Calculated properties

According to HISS, the triclinic magnesium metatitanate (100) surface in P-1, No. 2 (10.0-Å-thick slab) has an ionization potential of 7.22 eV.
At the DFT-PBEsol level, monoclinic Cu4Al2InGaO8 in C2/m, No. 12 shows a hole mass (harmonic mean over directions) of 1.051 m_e, a shear modulus (Hill average) of 62.84 GPa, a Young's modulus (Hill average) of 167.2 GPa, a highest zone-centre vibration of the computed cell of 714.2 cm⁻¹, an energy of mixing from Cu2AlGaO4 and Cu2AlInO4 in the P2/m structure of 13.76 meV/atom and a Poisson's ratio (Hill average) of 0.330.
According to DFT-r2SCAN, the orthorhombic MgPtPd4 (010) surface in Cmmm, No. 65 (5.8-Å-thick slab) has a mean distance to the nearest neighbour of 2.727 Å, a distance between the film's outermost nuclei of 3.790 Å and a shortest distance between two atoms of 2.726 Å.
According to DFT-PBEsol, the tetragonal CdZn2SeTe2 (100) surface in I-4m2, No. 119 (6.4-Å-thick slab) has an electron affinity of 3.89 eV.
At the DFT-r2SCAN level, rhombohedral Sc4Pd2AuAg in R-3m, No. 166 shows a density of states within about 0.4 eV of the Fermi level of 0.715 states/eV per atom.
At the DD-r2SCANH level, rhombohedral Cu3TaSSe3 in R3m, No. 160 shows a computed band gap of 2.74 eV.
According to BEEF-vdW, a 2D form of tetragonal YBiO2I2 in P4mm, No. 99 (number of layers: 3) has a cleavage energy of 0.18 J/m².
At the DFT-r2SCAN level, orthorhombic MnFe5Pd2 in Cmmm, No. 65 shows a density of states within about 0.4 eV of the Fermi level of 0.654 states/eV per atom, a spin polarisation near the Fermi level of -58.81 % and a largest spin moment on one atom of 3.857 μB.
At the optPBE-vdW level, the hexagonal indium bismuthide (11-20) surface in P-6m2, No. 187 (5.1-Å-thick slab) (remark: doubtful: it includes the strain energy of another functional's geometry) shows a surface energy of 0.33 J/m².
According to PET-OMAD-S+D3(BJ) (machine-learned potential), monoclinic Ca2ZnNAs in P21/m, No. 11 has a volume of 18.2 Å³ per atom.
According to DFT-r2SCAN, Ti substituting for Ga in ScGa2AlN4 in Cmmm (1 in 8) has a lattice constant a of 6.025 Å, a lattice constant b of 8.488 Å, a lattice constant c of 3.019 Å, a mean distance from the doped site to its 6 nearest neighbours of 2.146 Å and a change in volume per atom of 0.449 %.
According to DFT (LDA), a N-on-O substitution (site 1 of 8) in rhombohedral MgAl10O16 in R3m, No. 160 (substituted fraction x = 1/16) has a net spin moment of the cell of 1 μB and a largest spin moment on one atom of 0.663 μB.